First-principles data

Ag_Mo in MoSi2(10-11) (hexagonal, Si termination, site depth 1.7 Å), Ag displaced from the lattice site after relaxation by r2SCAN+rVV10 on rescaled rev-vdW-DF2 geometries (remark: the same calculation in rev-vdW-DF2 missed its lab check on pure metals) → substitution energy (Ag taken from solid Ag, Mo returned to solid Mo) 2.36 eV, segregation energy (from the like site 4.6 Å deep, negative if this site is favored) -1.36 eV
monoclinic hafnium dioxide, pair made of a missing O atom and substitutional W on the Hf site, O site with Hf coordination number 4 and average bond distance 2.20 Å, supercell moment 2 μB for charge 0, 3 μB for charge -1, metastable atomic arrangement for charge -1 by r2SCAN (remark: this method missed its lab check) → transition level above valence band (0/-1) 4.39 eV, transition level below conduction band (0/-1) 0.20 eV
alpha-cristobalite SiO2 (101) surface carrying 4.9 × 10¹⁴ single silanols/cm², band of the antisymmetric Ru-C stretch of C bonded to O and Ru (one mode per cell) at the reacting site before the step O-Ru(C5H5)(CO)2* + H2O → O-Ru(OH)(CO)2* + CpH (earlier: RuCpEt(CO)2 binds at O-H and loses Et as C2H6), 1.6 nm² supercell by r2SCAN+rVV10 (remark: such values missed their lab check in r2SCAN+rVV10) → harmonic wavenumber 502 cm-1, harmonic wavenumber with D in place of H 498 cm-1
a-InZnO (In:Zn = 1:3), In atom (bonded to 5 O; 3.97 Å from the defect) at interstitial H (charge -1; as H on metal; nearest metals Zn at 1.6 Å, Zn at 1.7 Å, In at 3.0 Å, Zn at 3.0 Å and In at 3.1 Å) by LAK on r2SCAN geometries (remark: such values missed their lab check, which had only other elements; a learned potential made the glass; the structure isn't a minimum in HSE06; usually not the lowest form at this charge) → quadrupole coupling C_Q of ¹¹⁵In 103 MHz
ordered AlSb0.125As0.875 (space group F-43m), substitutional Ru on the Al site, ordered alloy, 16e site, 3 As + 1 Sb neighbours at a mean 2.49 Å by HSE06 → zero phonon line (electron capture at charge +1) 0.92 eV, relaxation energy (electron capture at charge +1) 0.20 eV, mean phonon energy (electron capture at charge +1) 29 meV, lower bound on the Huang Rhys factor (electron capture at charge +1) 6.9, classical barrier to nonradiative capture (electron capture at charge +1) 0.64 eV, emission peak if radiative (electron capture at charge +1) 0.72 eV
a single Cu adatom on Al(111) with Ni in a quarter of its top layer by transition-state theory on PBEsol (remark: not checked against measurements; a lower route may have been missed; the adatom is metastable, as it's lower once it enters or rearranges the surface; the clean slab's structure differs between functionals; the added element's arrangement is assumed; the prefactor is assumed, and may be tenfold off) → rate per path of hopping in the second easiest direction (25 °C) 1e-15 s⁻¹, rate per path of hopping in the second easiest direction (100 °C) 5e-10 s⁻¹, rate per path of hopping in the second easiest direction (250 °C) 0.0016 s⁻¹, rate per path of hopping in the second easiest direction (400 °C) 7.0 s⁻¹
reaction Co(EtCp)2(g) + 5 CH3OH(g) → Co(s) + 7 C2H4(g) + 5 HCHO(g) by optB88-vdW//rev-vdW-DF2 (remark: this method missed its lab check, putting depositions too far uphill) → electronic reaction energy 7.28 eV, reaction free energy with each gas at 1 bar (200 °C) 1.84 eV, reaction free energy with each gas at 1 bar (300 °C) 0.89 eV, reaction free energy with each gas at 1 bar (400 °C) -0.06 eV
Ru(dmpd)2 adsorbed on Ru(10-11), dmpd: 2,4-dimethylpentadienyl by rev-vdW-DF2 → zero-point energy change on adsorption -0.13 eV, net Bader charge on the adsorbate -0.19 e, work function change on adsorption (one adsorbate per 1.59 nm²) -1.20 eV
ordered Hf0.5Zr0.5O2 (space group Pc), substitutional Fe on the Hf site, polar orthorhombic phase, Hf and Zr in alternate (001) planes, charge +1, spin 5/2, about C1 symmetry, nucleus: Hf with 7 O at 2.02 to 2.29 Å, 4.07 Å from the atom with the most spin by r2SCAN on HSE06 geometries (remark: a lower, rearranged state exists) → net spin on the atom (in its Voronoi cell) -0.011 electrons
Te-substituted AlP (F-43m, 3.12% Te occupancy on the P site, 7.6×10²⁰ cm⁻³), neutral dopants in a periodic supercell, undoped r2SCAN lattice parameters, without SOC by r2SCAN (remark: the same calculation in HSE06 missed its lab check) → calculated change in the band gap (undoped host with as many electrons in jellium) -0.011 eV, optical effective mass (undoped host with as many electrons in jellium) 0.421 m_e, unscreened plasma energy (undoped host with as many electrons in jellium) 1.58 eV
amorphous Al2O3 with 7.2 F per nm², surface Al atom (bonded to 4 O and F, and to O of the adsorbate; 1.9 Å below the adsorbate-free surface's top heavy atom) beside intact adsorbed CO2, coverage 0.90 per nm² by r2SCAN ΔSCF on r2SCAN+rVV10 geometries (remark: its lab check passed, but had no case like this; one small patch, and a learned potential made the glass; the surface is metastable, as it has a lower form; its calibration, in a metal, may not carry over) → core-level Al 2p3/2 binding energy (from the vacuum level of the adsorbate-free surface, calibrated to one measured line) 82.15 eV
Co substituting for Cu at the coincidence interface of Al-terminated θ-CuAl2(001) with Ti(0001), solute on the most open Cu site, 1.08 nm² per solute atom, 3:15 surface-cell match, 15° rotation, Ti strain 0.1% and -3.6% by r2SCAN (remark: not checked against measurements; an idealized interface, with no sites tried inside the Ti; the partner has distorted; the host has moments that may be an artifact; the interface was relaxed in a higher electronic state) → segregation energy from a substitutional site in bulk CuAl2 (negative if bound) 0.17 eV
substitutional nitrogen (N_O) with additional fluorine near the a-HfO2/a-In2O3 heterointerface, 2.3 angstroms inside the In2O3 (amorphous) from interface 1 by r2SCAN (remark: one site in one model; includes a wider rearrangement of the stack; not checked against measurements) → binding energy (positive if bound) relative to interstitial F 5.8 Å into the amorphous In2O3 (Fermi level at mid-gap of amorphous In2O3) 1.79 eV, binding energy (positive if bound) relative to interstitial F 5.8 Å into the amorphous In2O3 (Fermi level at the CBM of amorphous In2O3) 1.74 eV
sandwich of non-crystalline Al2O3 between tungsten (110) slabs enriched in oxygen by 6.2 atoms per nm², N on O's site (1.2 Å outside the electrode's outer plane; nearest its centre are N at 0.0 Å, Al at 1.8 Å and W at 2.0 Å) in a stack by PBEsol on r2SCAN geometries (remark: atoms' shifts narrowly missed their lab check; one small model of the interface; the stack has a lower, rebuilt form) → initial-state Al 2p binding-energy shift caused by the defect (one atom 1.8 Å from the defect's centre) -0.45 eV, initial-state W 4f binding-energy shift caused by the defect (one atom 2.0 Å from the defect's centre) -0.07 eV, initial-state W 4f binding-energy shift caused by the defect (mean over 2 atoms 2.1 Å from the defect's centre) -0.11 eV, initial-state O 1s binding-energy shift caused by the defect (one atom 2.6 Å from the defect's centre) -0.13 eV, initial-state O 1s binding-energy shift caused by the defect (one atom 2.8 Å from the defect's centre) -0.17 eV, initial-state O 1s binding-energy shift caused by the defect (one atom 2.9 Å from the defect's centre) -0.05 eV
intermediate in the gas-phase formation of TiH2Cl2 and BH2Cl from TiHCl3 and BH3 via ligand exchange, singlet, with both the reactant and the product bonds by ωB97X-D3(BJ) → B-Cl distance (bond that the reaction forms) 1.92 Å, B-Cl Mayer bond order (bond that the reaction forms) 0.81
hydroxylated rutile SnO2(110) (OH_t 4.7 nm⁻², OH_br 4.7 nm⁻²), surface O atom (bonded to 3 Sn, and to Zn of the adsorbate; 2.1 Å below the adsorbate-free surface's top heavy atom) beside the adsorbed product of the step O-H* + O-ZnEt* → (O)2Zn* + C2H6 (earlier: ZnEt2 binds at O-H and loses Et as C2H6), adsorbed at a surface density of 0.78 × 10¹⁴ per cm² by r2SCAN on r2SCAN+rVV10 geometries (remark: the product may have lower forms) → Bader charge of O (ground state) -1.31 e, Bader charge of O (with the core hole, counting its charge) -0.82 e